Simulation summary

compound  space group  theory  result
Ir₄SiTa  P2₁/m  r2SCAN meta-GGA  ρ_calc 18.59 g/cc; decomposition energy (negative if stable) 101 meV per atom; cohesive energy Ec 7.50 eV atom⁻¹; DOS at EF 0.37 per eV per atom
La2SbN  Cmcm  r2SCAN meta-GGA  ρ_calc 6.14 g/cc; decomposition energy (negative if stable) 91 meV per atom; cohesive energy Ec 5.30 eV atom⁻¹; DOS at EF 0.03 per eV per atom
Ca₆O₈Sn  Cmmm  HSE06 (on a learned potential's structures, which DFT didn't relax again where its forces were small, with any size correction from that potential's own relaxations, and in HSE06's lattice)  Em (Cu_i, lowest-barrier path, HSE06) 3.78 eV
KGaO2  R-3m  r²SCAN+rVV10  magnetization M 0.00 μB/atom